{"compound": "AuSe6Ta2", "space_group": "C2/m", "method": "r2SCAN+rVV10", "energy of formation [eV/atom]": -0.7}
{"compound": "HfRh4Zn2Si", "space_group": "P4/mmm", "method": "r²SCAN", "energy of formation [eV/atom]": -0.8}
{"compound": "Cu2O5P", "space_group": "Pnnm", "method": "r²SCAN", "energy of formation [eV/atom]": -1.4}
{"compound": "Al5BiSr5", "space_group": "P-6m2", "method": "r²SCAN", "energy of formation [eV/atom]": -0.5}
{"compound": "Bi3MnS6", "space_group": "P21/m", "method": "r²SCAN", "energy of formation [eV/atom]": -0.5}
{"compound": "Li5Pd6Sc", "space_group": "Cmmm", "method": "r²SCAN", "energy of formation [eV/atom]": -0.5}
{"compound": "KNa5Se3", "space_group": "Cmcm", "method": "r2SCAN+rVV10", "energy of formation [eV/atom]": -1.2}
{"compound": "Ba2O6PaW", "space_group": "Fm-3m", "method": "r2SCAN+U", "energy of formation [eV/atom]": -3.2}